First-principles data

Ca1 Ge2 Ir1 (Immm) / r2SCAN / Ir–Ge nearest-neighbor distance: 2.46 Å / Ca–Ge nearest-neighbor distance: 2.98 Å / Ca–Ir nearest-neighbor distance: 3.22 Å
F11 Ni1 Rh2 (Iba2) / r²SCAN+U+rVV10 / CBM effective mass: 9.80 mₑ
Ni2Pt3Cu (P4/mmm) / r2SCAN / DOS(E_F) (with SOC): 0.84 per eV per atom / cohesive energy E_c including the spin-orbit interaction: 4.88 eV atom⁻¹
Zr7Pd3 (P63mc) / r2SCAN / theoretical band gap: 0.00 eV
K2MnCl4F2 (C2/m) / r²SCAN+U / mean Bader effective charge Q_B of K: 0.89 e / mean Bader effective charge Q_B of Mn: 1.88 e / mean Bader effective charge Q_B of Cl: -0.57 e / mean Bader effective charge Q_B of F: -0.69 e
Ag2 F8 P1 (P-3m1) / HSE06 / max abs(m) in Ag atomic spheres: 0.30 μ_B / max abs(m) in F atomic spheres: 0.12 μ_B
CH8N4O4S (P-1) / r²SCAN+rVV10 / elastic constant C44: 7.3 GPa / elastic constant C55: 7.2 GPa / elastic constant C66: 26.9 GPa / elastic constant C14: -1.2 GPa / elastic constant C15: -0.5 GPa / elastic constant C16: -0.9 GPa
C16H12CdN10O6 (P-1) / r²SCAN+rVV10 / average atomic basin volume of cadmium from Bader analysis: 14.5 Å^3 / average atomic basin volume of carbon from Bader analysis: 9.1 Å^3 / average atomic basin volume of oxygen from Bader analysis: 15.5 Å^3 / average atomic basin volume of nitrogen from Bader analysis: 14.7 Å^3 / average atomic basin volume of hydrogen from Bader analysis: 5.9 Å^3
Cd1 Cu2 Gd2 (P4/mbm) / r2SCAN / E_f: -0.26 eV atom⁻¹
Ba2 Ca3 Sn4 (P2_1/c) / r2SCAN / mean Bader effective charge Q_B of Ba: 1.19 e / mean Bader effective charge Q_B of Ca: 1.36 e / mean Bader effective charge Q_B of Sn: -1.61 e
Cl10 Co1 La6 (P-1) / r²SCAN+rVV10 / La–Co nearest-neighbor distance: 2.53 Å / La–Cl nearest-neighbor distance: 2.85 Å
Cr1 Cs1 Na2 O4 (I-42m) / r²SCAN+U / cell volume per atom: 16.5 Å³ per atom
Mo1 Ni2 Pt5 (Pbam) / r2SCAN / mean Bader effective charge Q_B of Mo: 1.21 e / mean Bader effective charge Q_B of Ni: 0.33 e / mean Bader effective charge Q_B of Pt: -0.37 e
Al2 Co1 Ir1 (Fm-3m) / r2SCAN / E_f: -0.82 eV atom⁻¹
B6 Cu1 Sc2 (Pbam) / r2SCAN / minimum B–B interatomic distance: 1.70 Å / Cu–B nearest-neighbor distance: 2.25 Å / Sc–B nearest-neighbor distance: 2.46 Å
LaPd2PtSi (I4mm) / r2SCAN / DOS at the Fermi level: 0.52 per eV per atom
CaAg2SiTe4 (I222) / r²SCAN+rVV10 / 4d orbital population per Ag atom (occupied states): 9.8 / Ag 4d-band center vs. E_F (occupied states): -4.86 eV / 3p orbital population per Si atom (occupied states): 2.5 / 5s orbital population per Te atom (occupied states): 1.8 / Te 5s-band center vs. E_F (occupied states): -12.01 eV / 5p orbital population per Te atom (occupied states): 4.7
CsBiGeCl6 (P312) / HSE06 / theoretical band gap: 4.02 eV
Fr2NaTbI6 (Fm-3m) / HSE06 (remark: 4f levels left out) / theoretical band gap: 4.19 eV
N1 Pt1 V1 Zr2 (P4/mmm) / r2SCAN / cell volume per atom: 15.6 Å³ per atom
Ca2 Cu3 In5 (Cmc2_1) / r2SCAN / ρ × λ (worst axis): 42.8 ×10⁻¹⁶ Ω m²
NaFeGe2O6 (C2/c) / r²SCAN+U shifted to the HSE06 gap / refractive index n for 589 nm light polarised almost normal to the a–b plane: 1.84 / b-axis refractive index at 589 nm: 1.87 / 589 nm refractive index along an indicatrix axis inclined at 6° to a: 1.91
Tl3Bi2ScS6 (C2/m) / r²SCAN+rVV10 / electron effective mass along a direction 9° from [101]: 0.27 mₑ / m_e* along b: 0.29 mₑ / electron effective mass along a direction 16° from [10−1]: 0.34 mₑ
La3 N8 Np1 P2 (P-3m1) / r2SCAN / cell volume per atom: 13.9 Å³ per atom